Simulation summary

crystal	case	theory	remark	harmonic wavenumber [cm-1]
a-SiO$_{2}$ (4.1 OH/nm²)	band of the Si-C stretch of CH3 bonded to Si (mixed with the motion of the slab's own bonds; one mode per cell) at the reacting site after the step O-H* + SiMe3Cl → O-SiMe3* + HCl, cell covering 1.5 square nanometres	rev-vdW-DF2	such values missed their lab check in r2SCAN+rVV10; one small patch, and a learned potential made the glass; the product may have lower forms; less sure, as it couples to atoms that were held	684
hydroxylated monoclinic HfO2(-111), with 2.3 terminal OH and 2.3 bridging OH per nm²	band of the bend of OH bonded to Hf (one mode per cell) at the reacting site before the step O-H* + Hf(OMe)4 → O-Hf(OMe)3* + MeOH, 1.3 nm² cell	rev-vdW-DF2	such values missed their lab check in r2SCAN+rVV10	682